DFT results

When delafossite CuRhO2 (R-3m) (temperature: 300) is calculated with HSE06 hybrid DFT, the lattice contribution to the thermal conductivity at 300 K, maximum over all directions (Boltzmann transport, HSE06) is 117.88 W/(m·K), the orientation-averaged phonon thermal conductivity at 300 K excluding phonon-isotope scattering (BTE with the HSE06 hybrid functional) is 116.40 W/(m·K), the fractional four-phonon scattering rate Γ4/Γ_tot of heat-carrying phonons at 300 K from the HSE06 Boltzmann transport equation (BTE) is 12.5 %, the Λ at κ_cum/κL = 0.5 (HSE06 phonon BTE, 300 K) is 150.2 nm, the a-axis lattice thermal conductivity at 300 K (BTE, HSE06) is 117.88 W/(m·K) and the κph,b (300 K, HSE06 BTE) is 117.88 W/(m·K).
We ran r2SCAN with the coupling to phonons on niobium boride (Nb3B2) (P4/mbm, No. 127) and found that its electronic heat capacity coefficient calculated with r2SCAN, after any correction for spin-orbit interaction is 3.86 mJ/(mol K²).
We ran r2SCAN meta-GGA on the Y-Th-Ru compound Y2ThRu6 (C2/c, No. 15) and found that its shear modulus μ is 32 GPa and its Young's modulus of elasticity is 91 GPa.
When calcium cadmium oxide (CaCdO2) (Fd-3m, No. 227) is calculated with r2SCAN meta-GGA, the E_form is -2.25 eV atom⁻¹.
When the K-Ag-Au compound K2AgAu (Pmma, No. 51) is calculated with r2SCAN+rVV10, the energy width of the hyperbolic regime is 0.00 eV, the C* (CIE L*C*h) is 9, the lightness in CIE L*a*b* colour space is 66, the a* is 4, the CIELAB b* is -8 and the smallest principal plasma frequency ħω_p is 1.41 eV.
We ran r2SCAN meta-GGA on CaPb3S3Te (Pm-3m, No. 221) and found that its magnetic moment is 0.00 μB per atom.
We ran r2SCAN meta-GGA on the (210) facet of mercury antimonide (HgSb2) (Pna2_1, No. 33) and found that its surface energy γ is 0.28 J/m2.
We ran r2SCAN meta-GGA on the Pt-Zn compound PtZn4 (Im-3m, No. 229) and found that its √⟨v_F²⟩ is 3.02 10⁵ m/s, its ħω_p,a is 1.22 eV, its plasma frequency along the b axis is 1.22 eV and its plasma frequency along the c axis is 1.22 eV.
We ran r2SCAN, Reuss's bound at 300 K on O6PtSbY (P312, No. 149) and found that its Reuss bulk modulus KR at 300 K (r2SCAN) is 152.9 GPa.
When the (511) facet of Pd-Zn compound Pd3Zn2 (Cmmm, No. 65) is calculated with r2SCAN meta-GGA, the surface energy γ is 1.37 J/m2.
When N2O5Zr4 (Fmm2, No. 42) is calculated with r2SCAN meta-GGA, the mean atomic volume is 12.1 Å^3/atom.
We ran r2SCAN meta-GGA on Ag2Ru3Te6S (Pm) and found that its E_form is -0.26 eV atom⁻¹.
When the Pd-Zn compound Pd3Zn4 (Immm, No. 71) is calculated with r2SCAN meta-GGA, the shear modulus μ is 48 GPa and the Young's modulus of elasticity is 131 GPa.
We ran r2SCAN meta-GGA on the (103) surface of HgGaAlSiAs4 (I-4) and found that its surface energy γ is 0.73 J/m2.
When titanium tantalum boride (TiTa4B10) (C2/m, No. 12) is calculated with r2SCAN meta-GGA, the mean atomic volume is 9.4 Å^3/atom.
In experiments on Be3N2 (Ia-3), the formation enthalpy is -588.27 kJ/mol (298 K). When Be3N2 (Ia-3) is calculated with r2SCAN meta-GGA, the E_form is -1.22 eV atom⁻¹.
We ran r2SCAN+rVV10 on the Mg-Ir-Sn compound Mg2IrSn (P4_2/mnm, No. 136) and found that its magnetic moment is 0.00 μB per atom.
When the (0001) facet of rhenium hydride (Re3H) (P-31m, No. 162) is calculated with r2SCAN meta-GGA, the workfunction is 4.83 eV.
We ran r2SCAN meta-GGA on lithium beryllium silicate (Li2BeSiO4) (Pc, No. 7) and found that its calculated band gap is 6.92 eV.
We ran r2SCAN+rVV10 on CsH2I2Rb3Se2 (R-3m, No. 166) and found that its mean atomic volume is 37.9 Å^3/atom.
We ran PBEsol, quasi-harmonic to first order on Rb2Ba2Mg7Ga4F24 (Fd-3m) and found that its average linear thermal expansion coefficient at 300 K (PBEsol) is 22.6 ×10⁻⁶ K⁻¹, its PBEsol Grüneisen parameter γ at 300 K is 1.51 and its thermal pressure coefficient αK_T at 300 K (PBEsol) is 4.01 MPa/K.
When potassium tin antimonide (KSnSb) (R3m, No. 160) (temperature: 600, bands: hse06, carriers: electrons, doping: 19) is calculated with r2SCAN's bands fitted to HSE06's (with spin-orbit coupling), the HSE06 band gap of the underlying bands, including spin–orbit coupling is 0.68 eV.
When the Ba-Hg-Bi compound BaHgBi (P3m1, No. 156) is calculated with r2SCAN meta-GGA, the mean atomic volume is 36.3 Å^3/atom.
When barium yttrium oxide (Ba3Y4O9) (R32, No. 155) is calculated with r2SCAN meta-GGA, the ion-clamped dielectric constant (r²SCAN) is 3.90.